When the Ti-B pair (TiHf–BSi) in zircon-type hafnium(IV) silicate (charge 0, spin 1/2, about Cs symmetry, nucleus: Ti with 8 O at 1.98 to 2.28 Å, part of the defect, 2.03 Å from the atom with the most spin) is calculated with PBEsol on HSE06 geometries (remark: transition-metal guests' couplings missed their lab check; a lower, rearranged state exists; the orbital term is left out, and may be large), the axial component of the ⁴⁷Ti hyperfine tensor, (A∥ − a_iso)/2 is 0.21 MHz. When an O atom (bonded to 3 In; to 4 In without the defect; 2.52 Å from the defect) at interstitial H (charge -1; as H on metal; nearest metals Ga at 1.6 Å, In at 2.5 Å, In at 2.8 Å, In at 3.0 Å and Ga at 3.2 Å) in amorphous In-Ga oxide (In:Ga = 2:1) is calculated with LAK on r2SCAN geometries (remark: such values missed their lab check; a learned potential made the glass; usually not the lowest form at this charge), the C_Q(¹⁷O) is 2.53 MHz. We ran hybrid DFT (HSE06) on the Li-Cu pair (Li_i–Cu_Zn) in wurtzite zinc monoxide (space group P6_3mc) (charge +1, spin 1/2, about C1 symmetry, nucleus: Li with 3 O at 1.87 to 1.97 Å, 1 Cu at 2.41 Å and 5 Zn at 2.41 to 2.54 Å, part of the defect, 2.41 Å from the atom with the most spin) and found that its ⁷Li principal hyperfine coupling constant of smallest magnitude is 2.29 MHz, its intermediate-magnitude principal component of the ⁷Li HFC tensor is -2.55 MHz and its A(⁷Li) principal value (largest in magnitude) is -2.78 MHz. When F-decorated O vacancy near the interface of amorphous HfO2 on amorphous Al2O3 (a-Al2O3 side of interface 1, d = 0.1 Å) is calculated with DFT (r2SCAN) (remark: one site in one model; the defect moves or rebonds away from this site; a lower structure may be missing; includes a wider rearrangement of the stack; not checked against measurements), the E_b (positive if bound) vs. interstitial F 5.2 Å into amorphous HfO2, E_F at the valence band maximum of amorphous HfO2 is -0.09 eV and the F dissociation energy to interstitial F 5.2 Å into a-HfO2, E_F at mid-gap of a-HfO2 is -0.09 eV.